At the HSE06 hybrid DFT level, the ordered Sc0.8Ga0.2N (010) surface in Immm, #71 (4.5 Å film) shows an electron affinity of 2.15 eV.
According to SG4, a (101)-oriented surface of lanthanum silver fluoride (LaAgF4) in P4/mmm, #123 (6.6 Å film) has an electron affinity of 3.21 eV.
At the r2SCAN meta-GGA level, the (010) surface of Ag2HgSiS3Se in Cm (11.8 Å film) shows an electron affinity of 4.87 eV.
At the HISS level, a free-standing 2D crystal of HfSeTe in Cm, #8 (2 layers) (remark: doubtful: this k-mesh is coarse for a metal) shows an electron affinity of 4.79 eV.
At the SOGGA level, the ordered Sn0.25Si0.25Ge0.5 (10-10) surface in P-3m1, #164 (10.7 Å film, hydrogen-capped) shows an electron affinity of 3.95 eV.
According to SCAN, the AcNaPo2 (11-20) surface in R-3m, #166 (9.6 Å film) has an electron affinity of 2.84 eV.
At the HSE06 hybrid DFT level, the Hg3CdSe2Te2 (11-20) surface in R3m, #160 (4.5 Å film) shows an electron affinity of 3.62 eV.
At the r2SCAN meta-GGA level, the NiTeO4 (110) surface in Imma, #74 (4.3 Å film) (remark: not the ground state) shows an electron affinity of 5.03 eV.
At the r2SCAN meta-GGA level, a free-standing 2D crystal of yttrium gallium iodide (YGaI4) in C2/m, #12 (3 layers) shows an electron affinity of 3.88 eV.
At the GGA-PBEsol level, a (010)-oriented surface of magnesium cadmium mercury sulfide (Mg2Cd2HgS5) in Cm, #8 (6.1 Å film) shows an electron affinity of 3.92 eV.
According to HSE06 hybrid DFT, a (001)-oriented surface of francium gallium sulfide (FrGaS2) in C2/c, #15 (10.9 Å film) has an electron affinity of 2.22 eV.
According to HSE06 hybrid DFT, a (010)-oriented film of ordered GaP0.5As0.5 (about 14 Å thick ({11-20} on the underlying hexagonal axes), with N for the outermost As) has an electron affinity of 3.91 eV.
According to HSE06 hybrid DFT, the (11-20) surface of Cs5AuAs2 in R-3m (9.2 Å film) has an electron affinity of 1.79 eV.
At the HSE06 hybrid DFT level, the (100) surface of InMnF3 in Ama2 (8.1 Å film) (remark: not the ground state) shows an electron affinity of 2.40 eV.
At the r2SCAN meta-GGA level, a sheet of NaTaOCl4 shows an electron affinity of 4.93 eV.
According to r2SCAN+rVV10, a (001)-oriented surface of cobalt phosphoselenide (CoPSe) in Pbca, #61 (16.6 Å film) has an electron affinity of 4.61 eV.